Calculated properties

ωB97X-D3(BJ) gives the gas-phase protolysis Pt(acac)2 + CH3CH(CH3)OH → Pt(CH3CH(CH3)O)(acac) + Hacac (Hacac: acetylacetone (enol), acac: acetylacetonate) a Pt-O distance (reacting bond in the first reactant) of 1.99 Å, a Pt-O Mayer bond order (reacting bond in the first reactant) of 1.21, a Hirshfeld charge on the Pt in the first reactant of 0.34 e, a H-O distance (reacting bond in the second reactant) of 0.96 Å and a H-O Mayer bond order (reacting bond in the second reactant) of 0.98.